Simulation summary

At the r2SCAN level, t-phase HfO₂ (space group P42/nmc) with 3.12 cation% Te (fully relaxed Hf₃₁TeO₆₄ supercell, one special quasi-random structure) (remark: not checked against measurements; the tetragonal cell is distorted, and is tetragonal only on average; the cell is held, and may deform if free) shows an orientationally averaged ε_∞ of 4.78.
According to HSE06, m-Hf₀.₅Zr₀.₅O₂ (space group P21/c) with substitutional Y at 6.25% and Ga at 6.25% of cation sites plus charge-compensating vacancies at 3.12% of O sites (fully relaxed Hf₁₄Zr₁₄Y₂Ga₂O₆₂ supercell, one special quasi-random structure) (remark: not checked against measurements) has an orientationally averaged ε_∞ of 4.26.
According to PBEsol, polar orthorhombic HfO₂ (space group 29) with a cation-site Ce fraction of 12.5% (fully relaxed Hf₂₈Ce₄O₆₄ supercell, one special quasi-random structure) (remark: not checked against measurements) has an orientationally averaged ε_∞ of 5.50.
At the r2SCAN level, monoclinic (P21/c) Hf0.5Zr0.5O2 with Gd on 12.5% of the cation sites and Nb on 12.5% of the cation sites (stress-free, one quasi-random Hf12Zr12Gd4Nb4O64 cell) (remark: not checked against measurements) shows an orientationally averaged ε_∞ of 4.85.
At the r2SCAN+rVV10 level, polar orthorhombic (space group No. 29) ZrO₂ co-substituted with Gd (6.25% of cation sites) and Ge (3.12% of cation sites) plus compensating O-site vacancies (1.56% of O sites) (fully relaxed Zr₂₉Gd₂GeO₆₃ supercell, one special quasi-random structure) (remark: not checked against measurements) shows an orientationally averaged ε_∞ of 4.95.
At the r2SCAN level, monoclinic (P21/c) Hf0.5Zr0.5O2 with Ca on 3.12% of the cation sites and compensating vacancies on 1.56% of the O sites (stress-free, one quasi-random Zr16Hf15CaO63 cell) (remark: not checked against measurements) shows an orientationally averaged ε_∞ of 4.64.
At the LDA level, polar orthorhombic (Pca21) HfO2 with Lu on 12.5% of the cation sites and Ta on 12.5% of the cation sites (stress-free, one quasi-random Hf24Lu4Ta4O64 cell) (remark: not checked against measurements) shows an orientationally averaged ε_∞ of 5.24.
According to r2SCAN+rVV10, monoclinic (P21/c) HfO2 with Sc on 12.5% of the cation sites and compensating vacancies on 3.12% of the O sites (stress-free, one quasi-random Hf28Sc4O62 cell) (remark: not checked against measurements) has an orientationally averaged ε_∞ of 4.50.
According to r2SCAN, Hf₀.₅Zr₀.₅O₂:Mg,W (3.12 and 3.12 cat%, respectively) in the monoclinic P21/c phase (fully relaxed Hf₁₅Zr₁₅MgWO₆₄ supercell, one special quasi-random structure) (remark: not checked against measurements) has an orientationally averaged ε_∞ of 4.74.
At the PBEsol level, polar orthorhombic ZrO₂ (space group Pca2_1) with compensating V_O on 3.12% of O sites and Al on 12.5% of cation sites, the dopants filling adjacent cation planes normal to the b axis in turn (no external stress, supercell composition Zr₂₈Al₄O₆₂) (remark: not checked against measurements; the polar phase is strongly distorted) shows an orientationally averaged ε_∞ of 5.23.
At the LDA level, O-deficient, Lu-doped monoclinic ZrO₂ (P21/c), 12.5% of cation sites holding Lu and 3.12% of O sites empty for charge neutrality (fully relaxed Zr₂₈Lu₄O₆₂ supercell, one special quasi-random structure) (remark: not checked against measurements) shows an orientationally averaged ε_∞ of 5.13.
At the PBEsol level, Hf₀.₅Zr₀.₅O₂ in the tetragonal P42/nmc phase with 6.25% gadolinium and 6.25% tantalum substitution on the cation sublattice (fully relaxed Hf₁₄Zr₁₄Gd₂Ta₂O₆₄ supercell, one special quasi-random structure) (remark: not checked against measurements) shows an orientationally averaged ε_∞ of 5.38.
According to PBEsol, polar Pca2₁ Hf₀.₅Zr₀.₅O₂ with cation-site fractions of 12.5% La and 12.5% Nb (fully relaxed Hf₁₂Zr₁₂La₄Nb₄O₆₄ supercell, one special quasi-random structure) (remark: not checked against measurements) has an orientationally averaged ε_∞ of 5.51.
According to LDA, tetragonal (P42/nmc) ZrO2 with Y on 12.5% of the cation sites and compensating vacancies on 3.12% of the O sites, with the dopants clustered on neighbouring sites (stress-free, Zr28Y4O62 cell) has an orientationally averaged ε_∞ of 5.41.
At the LDA level, polar orthorhombic (Pca21) ZrO2 with B on 6.25% of the cation sites and compensating vacancies on 1.56% of the O sites (stress-free, one quasi-random Zr30B2O63 cell) (remark: not checked against measurements) shows an orientationally averaged ε_∞ of 5.31.
At the PBEsol level, tetragonal (P42/nmc) Hf0.5Zr0.5O2 with S on 3.12% of the anion sites (fully relaxed Hf₁₆Zr₁₆O₆₂S₂ supercell, one special quasi-random structure) (remark: not checked against measurements; the tetragonal cell is distorted, and is tetragonal only on average; the cell is held, and may deform if free) shows an orientationally averaged ε_∞ of 5.53.
According to PBEsol, HfO₂ (polar orthorhombic Pca2₁) doped with Y on 12.5% of the cation sublattice and charge-balanced by vacancies on 3.12% of O sites (fully relaxed Hf₂₈Y₄O₆₂ supercell, one special quasi-random structure) (remark: not checked against measurements) has an orientationally averaged ε_∞ of 4.97.
At the r2SCAN level, monoclinic (P21/c) ZrO2 with Si on 6.25% of the cation sites, with the dopants filling adjacent cation planes in turn, normal to the polar phase's b axis (stress-free, Zr30Si2O64 cell) (remark: not checked against measurements; the monoclinic phase is strongly distorted) shows an orientationally averaged ε_∞ of 4.75.
According to r2SCAN, monoclinic (P21/c) ZrO2 with Ge on 3.12% of the cation sites and Ti on 3.12% of the cation sites (stress-free, one quasi-random Zr30GeTiO64 cell) (remark: not checked against measurements) has an orientationally averaged ε_∞ of 4.88.
At the PBEsol level, ZrO₂ (polar orthorhombic Pca2₁) doped with Ni on 6.25% of the cation sublattice and charge-balanced by vacancies on 3.12% of O sites (fully relaxed Zr₃₀Ni₂O₆₂ supercell, one special quasi-random structure) (remark: not checked against measurements) shows an orientationally averaged ε_∞ of 5.54.
At the r2SCAN level, HfO₂ (polar orthorhombic Pca2₁) doped with Gd on 12.5% of the cation sublattice and charge-balanced by vacancies on 3.12% of O sites (fully relaxed Hf₂₈Gd₄O₆₂ supercell, one special quasi-random structure) (remark: not checked against measurements) shows an orientationally averaged ε_∞ of 4.59.
According to LDA, ZrO₂ in the tetragonal P42/nmc phase with 6.25% lanthanum and 6.25% niobium substitution on the cation sublattice (epitaxially strained to the (001) plane of the polar phase at -2% biaxial strain, in its own lowest-energy orientation, single Zr₂₈La₂Nb₂O₆₄ SQS) (remark: not checked against measurements) has an orientationally averaged ε_∞ of 5.63.
According to HSE06, t-phase HfO₂ (P42/nmc) with 18.8% Sm (cation-site basis) and 4.69% compensating O vacancies (O-site basis) (fully relaxed Hf₂₆Sm₆O₆₁ supercell, one special quasi-random structure) (remark: not checked against measurements; the tetragonal cell is distorted, and is tetragonal only on average; the cell is held, and may deform if free; nearer to cubic than to tetragonal) has an orientationally averaged ε_∞ of 4.33.
At the PBEsol level, O-deficient, Bi-doped monoclinic ZrO₂ (P21/c), 12.5% of cation sites holding Bi and 3.12% of O sites empty for charge neutrality (fully relaxed Zr₂₈Bi₄O₆₂ supercell, one special quasi-random structure) (remark: not checked against measurements) shows an orientationally averaged ε_∞ of 5.44.